Simulation summary

Within DFT (LDA), CuGe$_2$TiO$_5$ (space group P3m1) (with the lattice vectors of CuGe$_2$SnO$_5$) is found to have a density of electronic states g(E) within roughly 0.2 eV on either side of the Fermi level of 0.332 states/eV per atom.